DFT results

Task: estimate the PBE+D3(BJ) result for As1 Sc1 Se2 Te1 [R3m].
Answer: ΔHf -0.74 eV atom⁻¹

Q: What does PBE give for ordered Mg0.6Cd0.4O [Immm] (biaxial ε∥ = +3%, (001) plane)?
A: The theoretical direct band gap is 1.860 eV.